DFT results

DFT-PBE gives an Al_Ti center in O4 Ti1 V1 [Cmmm] (substituted fraction x = 1/4) a density of states within about 0.4 eV of the Fermi level of 0.347 states/eV per atom, a spin polarisation near the Fermi level of 87.06 %, a net spin moment of the cell of 2.998 μB and a largest spin moment on one atom of 0.852 μB.
DFT-r2SCAN predicts that Fe3 Ni1 Pd1 Pt1 [Pm] has a density of states within about 0.4 eV of the Fermi level of 0.555 states/eV per atom, a spin polarisation near the Fermi level of -54.24 % and a largest spin moment on one atom of 3.140 μB.